DFT results

According to HSE06, the (100) surface of Cs3H2F (space group I4/mmm) (4.3 Å film) has a calculated energy gap of 3.09 eV.
At the r²SCAN level, the (010) surface of Mg2La3Pt2AuIn (space group Amm2) (13.2 Å film) shows a calculated energy gap of 0.00 eV.
According to HISS, the (0 0 1) surface plane of TiNb2Ge6 (space group C222, no. 21) (20.3 Å thin film) has a calculated energy gap of 0.00 eV.
According to WC, V2Pd2AgAu (space group C2, no. 5) has a calculated energy gap of 0.00 eV.
At the GLLB-SC level, the (0 1 0) surface plane of monoclinic ScOF (5.1 Å thin film) shows a calculated energy gap of 6.81 eV.
At the HISS level, the (010) surface of Ni3Cu (space group C2/m) (3.7 Å film) shows a calculated energy gap of 0.00 eV.
At the HISS level, the (0001) surface of Ti6Bi2N (space group P-3m1) (14.4 Å film) shows a calculated energy gap of 0.00 eV.
According to PBEsol, Ba3SrBi2S (space group Immm, no. 71) has a calculated energy gap of 0.46 eV.